Simulation summary

neodymium phosphide (NdP₅) (P2₁/m), (110) surface plane, terminated by a half-occupied layer of P, with NdP beneath, from the bulk band edges by r²SCAN (remark: 4f levels left out) -> ionization energy 4.61 eV
gadolinium silver selenide (GdAgSe₂) (I4₁md), (100) surface plane, GdAgSe₂-terminated, with GdAgSe₂ beneath, from the bulk band edges by r2SCAN+rVV10 -> electron affinity 3.19 eV
Ge2SiAs3 (C2/m), As vacancy, site 4i at 0.34 0 0.95, in the growth that favours it most by r2SCAN+rVV10 with HSE06 band edges -> formation energy with Fermi level in mid gap 2.11 eV
cuprite dicopper oxide, (Cl_O + Zn_Cu) complex by r²SCAN -> binding energy (positive if they attract) (Cl_O(+1) + Zn_Cu(0) → Cl_O–Zn_Cu(+1)) 0.84 eV
InAl2Sb3 (Cc), interstitial Al by HSE06 (remark: further charges may be stable) -> transition level above valence band (+2/+1) 0.44 eV, transition level below conduction band (+2/+1) 1.18 eV, transition level above valence band (+1/0) 1.61 eV, transition level below conduction band (+1/0) 0.01 eV
aluminum molybdenum oxide (AlMoO₃) (P2₁/m), neutral V_O, lattice site 2e, (x, y, z) = (0.26, 0.25, 0.39), at the O-rich chemical potential by r2SCAN+U -> change of net moment 0.0 μB
La3B2N4 (Immm) by r²SCAN -> nearest neighbours (B–N) 1.48 Å, nearest neighbours (La–N) 2.55 Å
scandium cobalt carbide (ScCo₃C) (Pm-3m), (110) surface plane, ScCoC-terminated, with 2 Co beneath by r²SCAN -> work function 3.24 eV
iron aluminum boride (Fe₃Al₂B₂) (P2/m), (001) surface plane, Al-terminated, with Fe beneath by r²SCAN -> tensile surface stress averaged over directions 1.0 N/m
bismuth(III) selenite (P2₁/c), (10-1) surface plane, O-terminated, with O and 2 Se beneath by r²SCAN -> filled surface states above valence top 0.10 eV, empty surface states below conduction bottom 0.15 eV, tensile surface stress averaged over directions 0.3 N/m
SrHf₀.₁₂₅Sn₀.₈₇₅O₃ (I4/mcm), random alloy by r²SCAN (remark: The cell didn't keep the structure that is given, since the atoms of one kind of site moved 0.32 Å together, so its values are those of a distorted form) -> mean lengths of the given structures bonds (Hf–O) 2.07 Å, mean lengths of the given structures bonds (Sn–O) 2.06 Å
C7H7AgO3S (P21/c) by r2SCAN+rVV10 -> layer spacing in the crystal 15.21 Å, shortest contact between layers 2.33 Å